r2SCAN predicts that Cu2AsTeSe2 (space group Cmc2_1) has a Cu-3d N(EF) per eV per Cu atom of 0.46, an As-4s N(EF) per eV per As atom of 0.12, an As-4p N(EF) per eV per As atom of 0.12, a Te-5s N(EF) per eV per Te atom of 0.006, a Te-5p N(EF) per eV per Te atom of 0.78 and a Se-4p N(EF) per eV per Se atom of 0.60.
r2SCAN predicts that YScPTe (space group R3m) has an Y-4d N(EF) per eV per Y atom of 0.99, a Sc-3d N(EF) per eV per Sc atom of 0.77, a P-3p N(EF) per eV per P atom of 0.058, a Te-5s N(EF) per eV per Te atom of 0.005 and a Te-5p N(EF) per eV per Te atom of 0.053.
r2SCAN gives Sc6In2ON (space group Fm-3m) a Sc-3d N(EF) per eV per Sc atom of 0.90, an In-5s N(EF) per eV per In atom of 0.00, an In-5p N(EF) per eV per In atom of 0.010, an O-2p N(EF) per eV per O atom of 0.036 and a N-2p N(EF) per eV per N atom of 0.019.
r2SCAN gives hexagonal YbCu5 (space group P6/mmm) an Yb-5d N(EF) per eV per Yb atom of 0.89, an Yb-4f N(EF) per eV per Yb atom of 1.11 and a Cu-3d N(EF) per eV per Cu atom of 0.12.
r2SCAN gives Ti2AlSn (space group P4/mmm) a Ti-3d N(EF) per eV per Ti atom of 0.96, an Al-3p N(EF) per eV per Al atom of 0.12, a Sn-5s N(EF) per eV per Sn atom of 0.015 and a Sn-5p N(EF) per eV per Sn atom of 0.11.
r2SCAN gives Sr2Pt4GaSi3 (space group P-4m2) a Sr-4d N(EF) per eV per Sr atom of 0.51, a Pt-5d N(EF) per eV per Pt atom of 0.33, a Ga-4s N(EF) per eV per Ga atom of 0.043, a Ga-4p N(EF) per eV per Ga atom of 0.49 and a Si-3p N(EF) per eV per Si atom of 0.49.
r2SCAN gives MgFe6Ga6 (space group Immm) a Fe-3d N(EF) per eV per Fe atom of 0.52, a Ga-4s N(EF) per eV per Ga atom of 0.029 and a Ga-4p N(EF) per eV per Ga atom of 0.24.
r2SCAN gives TiV2B6 (space group P6/mmm) a Ti-3d N(EF) per eV per Ti atom of 0.44, a V-3d N(EF) per eV per V atom of 1.02 and a B-2p N(EF) per eV per B atom of 0.054.
r2SCAN predicts that VRh3Pt12 (space group P4/mmm) has a V-3d N(EF) per eV per V atom of 1.58, a Rh-4d N(EF) per eV per Rh atom of 1.89 and a Pt-5d N(EF) per eV per Pt atom of 1.13.
r2SCAN gives Sc2MgTiN (space group P4/mmm) a Sc-3d N(EF) per eV per Sc atom of 0.66, a Ti-3d N(EF) per eV per Ti atom of 1.34 and a N-2p N(EF) per eV per N atom of 0.034.
r2SCAN predicts that V2RhIr9 (space group P4/mmm) has a V-3d N(EF) per eV per V atom of 0.85, a Rh-4d N(EF) per eV per Rh atom of 1.56 and an Ir-5d N(EF) per eV per Ir atom of 0.62.
r2SCAN gives Zr10CrSb4As (space group I422) a Zr-4d N(EF) per eV per Zr atom of 0.88, a Cr-3d N(EF) per eV per Cr atom of 0.89, a Sb-5s N(EF) per eV per Sb atom of 0.012, a Sb-5p N(EF) per eV per Sb atom of 0.11, an As-4s N(EF) per eV per As atom of 0.019 and an As-4p N(EF) per eV per As atom of 0.095.
r2SCAN predicts that Ta3Ga2C (space group P4_132) has a Ta-5d N(EF) per eV per Ta atom of 0.37, a Ga-4s N(EF) per eV per Ga atom of 0.018, a Ga-4p N(EF) per eV per Ga atom of 0.073 and a C-2p N(EF) per eV per C atom of 0.056.
r2SCAN predicts that La3Pt8Ge3 (space group C2/m) has a La-5d N(EF) per eV per La atom of 0.41, a La-4f N(EF) per eV per La atom of 0.061, a Pt-5d N(EF) per eV per Pt atom of 0.23, a Ge-4s N(EF) per eV per Ge atom of 0.056 and a Ge-4p N(EF) per eV per Ge atom of 0.39.
r2SCAN gives Ni5RhGe2 (space group Pbam) a Ni-3d N(EF) per eV per Ni atom of 0.72, a Rh-4d N(EF) per eV per Rh atom of 0.50, a Ge-4s N(EF) per eV per Ge atom of 0.003 and a Ge-4p N(EF) per eV per Ge atom of 0.064.
r2SCAN gives La2MgGa3Al4 (space group P-4m2) a La-5d N(EF) per eV per La atom of 1.00, a La-4f N(EF) per eV per La atom of 0.21, a Ga-4s N(EF) per eV per Ga atom of 0.15, a Ga-4p N(EF) per eV per Ga atom of 0.28 and an Al-3p N(EF) per eV per Al atom of 0.30.
r2SCAN predicts that GdTiGe (space group P4/nmm) has a Gd-5d N(EF) per eV per Gd atom of 0.27, a Gd-4f N(EF) per eV per Gd atom of 0.009, a Ti-3d N(EF) per eV per Ti atom of 0.62, a Ge-4s N(EF) per eV per Ge atom of 0.003 and a Ge-4p N(EF) per eV per Ge atom of 0.054.
r2SCAN gives Nb2W3Mo6 (space group C2/m) a Nb-4d N(EF) per eV per Nb atom of 0.41, a W-5d N(EF) per eV per W atom of 0.37 and a Mo-4d N(EF) per eV per Mo atom of 0.41.
r2SCAN predicts that Sc6PdPt5 (space group Cmmm) has a Sc-3d N(EF) per eV per Sc atom of 0.53, a Pd-4d N(EF) per eV per Pd atom of 0.24 and a Pt-5d N(EF) per eV per Pt atom of 0.23.
r2SCAN gives Co4Pd3 (space group I4/mmm) a Co-3d N(EF) per eV per Co atom of 0.81 and a Pd-4d N(EF) per eV per Pd atom of 0.45.
r2SCAN predicts that LaCu2Au (space group Cmcm) has a La-5d N(EF) per eV per La atom of 0.98, a La-4f N(EF) per eV per La atom of 0.11, a Cu-3d N(EF) per eV per Cu atom of 0.070 and an Au-5d N(EF) per eV per Au atom of 0.063.
r2SCAN predicts that Tb2Rh3Sn5 (space group Cmc2_1) has a Tb-5d N(EF) per eV per Tb atom of 0.47, a Rh-4d N(EF) per eV per Rh atom of 0.37, a Sn-5s N(EF) per eV per Sn atom of 0.040 and a Sn-5p N(EF) per eV per Sn atom of 0.29.
r2SCAN gives Ni5ZnGa4 (space group P4/mmm) a Ni-3d N(EF) per eV per Ni atom of 0.54, a Zn-3d N(EF) per eV per Zn atom of 0.011, a Ga-4s N(EF) per eV per Ga atom of 0.048 and a Ga-4p N(EF) per eV per Ga atom of 0.24.
r2SCAN predicts that Dy3Ag4Sn4 (space group Immm) has a Dy-5d N(EF) per eV per Dy atom of 0.39, an Ag-4d N(EF) per eV per Ag atom of 0.040, a Sn-5s N(EF) per eV per Sn atom of 0.013 and a Sn-5p N(EF) per eV per Sn atom of 0.17.